Computed values

r2SCAN+rVV10 gives a Ta$_4$AlC$_3$(0001)/ZrTe$_5$(010) junction an interface separation energy of 1.86 J/m2, a shortest film–substrate distance of 2.71 Å and a ΔΦ (film relative to the substrate) of 0.439 eV. r2SCAN+rVV10 with HSE06 band edges gives a SrTl(110)/monoclinic HfO$_2$(10$\bar{1}$) Schottky contact (remark: this method failed a lab check: a barrier's change between two metals on one substrate) an electron injection barrier of 1.38 eV and a hole injection barrier of 4.28 eV. r2SCAN+rVV10 gives Im-3m Mo(110) on C2/m Al2O3(100), fit 2 (remark: this method failed a lab check: work of separation) an interface separation energy of 0.942 J/m2. r2SCAN+rVV10 predicts that a TiN(100)/PbS(100) junction has a shortest film–substrate distance of 2.74 Å and an interface dipole of -0.470 eV. r2SCAN+rVV10 with HSE06 band edges gives CuPd(110) on Sc2Si2O7(111) (thortveitite structure) an electron injection barrier of 2.53 eV. HSE06 + spin-orbit coupling predicts that the junction between Ga$_{0.4375}$In$_{0.5625}$As and In$_{0.75}$Al$_{0.25}$As$_{0.9375}$P$_{0.0625}$ on a (001) In$_{0.625}$Al$_{0.375}$As substrate has a band offset CBM(second layer) − CBM(first layer) of 0.240 eV, a band offset VBM(first layer) − VBM(second layer) of 0.144 eV, a calculated band gap E$_g$ of the first layer of 0.540 eV and a calculated band gap E$_g$ of the second layer of 0.924 eV. HSE06 + spin-orbit coupling gives Mg0.25Zn0.75O/Mg0.25Cd0.0625Zn0.6875O on GaN(10−10) a band offset CBM(second layer) − CBM(first layer) of -0.145 eV, a calculated band gap E$_g$ of the first layer of 3.03 eV and a calculated band gap E$_g$ of the second layer of 2.87 eV. r2SCAN+rVV10 predicts that a Nb$_2$Se(100)/BaSnO$_3$(110) junction (remark: this method failed a lab check: work of separation) has an interface separation energy of 2.04 J/m2.